At the r2SCAN+rVV10 with HSE06 band edges level, a P(i) center in galena (lead sulfide) (with the pure elements as reservoirs) (remark: a lower state may be missing; not checked against measurements) shows a formation energy with Fermi level in mid gap of 2.56 eV and a most stable charge with Fermi level in mid gap of -1 e. According to r2SCAN+rVV10//rev-vdW-DF2, the elementary step WOF4* → WOF3* + F* on the Si termination of tetragonal WSi2(112) at 18.5 nm⁻² W precoverage (1.24 nm² cell) (remark: the same calculation in rev-vdW-DF2 missed its lab check on clean surfaces' barriers; the layer is metastable; only an estimate, as no saddle converged) has an energy of the transition state relative to the gas-phase reactant of -6.35 eV. According to optB88-vdW//rev-vdW-DF2, CH3 on the Al/Co-terminated (110) surface of CoAl at an initial Cl coverage of 6.6 atoms nm⁻² (0.91 nm² cell) (remark: the same calculation in rev-vdW-DF2 missed its lab check on clean surfaces) has an adsorption energy (negative if bound) of -1.47 eV and a change in adsorption energy from the clean surface (positive if weaker) of 0.71 eV. At the r2SCAN level, a silicon monovacancy near the interface of Si4O5N2 with the (001) face of silicon (7.7 Å into the Si from interface 1, at a site bonded to 4 Si) (remark: one site in one model; one charge is only metastable; a nearby site is lower; a lower state of another sort isn't counted; the same calculation in HSE06 missed its lab check) shows a transition level above valence band of Si (+2/+1) of -0.32 eV.